{"formula": "YPd6O8", "sg": "Fm-3m", "xc": "DFT-r2SCAN", "E_form [eV/atom]": -1.14}